Calculated properties

Compound	Case	Method	Remark	Segregation energy relative to a substitutional site in bulk NiAl (negative = favorable segregation) [eV]
Ni in place of Al at the Σ = 7 (321) symmetric tilt grain boundary (tilt axis [-111]) in CsCl-type NiAl	segregation site: Al, 2.1 Å from the GB plane, GB area per antisite atom 0.92 nm²	r2SCAN	not checked against measurements	-0.52